Calculated properties

1. monoclinic MgGeO3(100) surface [C2/m], 12.4 Å thick film: DFT-PBE (remark: doubtful: it includes the strain energy of another functional's geometry) surface energy γ 0.2 J/m2
2. monoclinic NiAl5(001) surface [P2/m], 6.6 Å thick film: DFT-PBEsol surface energy γ 1.0 J/m2
3. monoclinic InGaAlBSb4(010) surface [Cm], 8.5 Å thick film: DFT (LDA) (remark: doubtful: it includes the strain energy of another functional's geometry) surface energy γ 0.4 J/m2
4. beta-GeTe(100) surface, 18.0 Å thick film: DFT (r2SCAN) (remark: doubtful: it includes the strain energy of another functional's geometry) surface energy γ 0.1 J/m2
5. tetragonal LaScTe(100) surface [P4/nmm], 11.1 Å thick film: MACE-MPA-0 (machine-learned potential) surface energy γ 0.7 J/m2
6. tetragonal ordered PbS0.5Se0.5(100) surface [P4/nmm], 6.4 Å thick film: PET-OMAD-S (machine-learned potential) surface energy γ 0.5 J/m2
7. tetragonal TiCoNiSi2(100) surface [I-4m2], 5.4 Å thick film: DFT-PBEsol surface energy γ 2.6 J/m2
8. TiO2(B) [C2/m], (100) surface, 11.6 Å film: SevenNet-l3i5 (machine-learned potential) surface energy γ 0.7 J/m2; vs measured: TiO2 (rutile, P42/mnm): mean surface energy 2.2 J/m² (anhydrous surface)
9. orthorhombic IrPt2(001) surface [Immm], 16.7 Å thick film: MACE-MPA-0 (machine-learned potential) surface energy γ 2.0 J/m2
10. NaCl-type SrTe(110) surface, 18.7 Å thick film: DFT-PBE (remark: doubtful: it includes the strain energy of another functional's geometry) surface energy γ 0.6 J/m2
11. orthorhombic PdNiGe2(100) surface [Pmn21], 5.4 Å thick film: DFT (r2SCAN) (remark: doubtful: it includes the strain energy of another functional's geometry) surface energy γ 1.2 J/m2
12. monoclinic GeSi2N4(010) surface [P21/m], 5.9 Å thick film: PET-OMAD-S (machine-learned potential) surface energy γ 2.5 J/m2
13. monoclinic Ga2Al2GeO8(001) surface [C2/m], 22.9 Å thick film: MACE-MPA-0 (machine-learned potential) surface energy γ 1.1 J/m2
14. high-temperature clinoenstatite (MgSiO3), (001)-oriented surface, 9.8 Å thick film: DFT (LDA) (remark: doubtful: it includes the strain energy of another functional's geometry) surface energy γ 1.3 J/m2
15. L10 PdPt(110) surface [P4/mmm], 5.8 Å thick film: rev-vdW-DF2 (remark: doubtful: it includes the strain energy of another functional's geometry) surface energy γ 2.1 J/m2
16. Ti2IrNiSi2 [Pmn21], (100) surface, 7.4 Å film: DFT-PBEsol surface energy γ 2.7 J/m2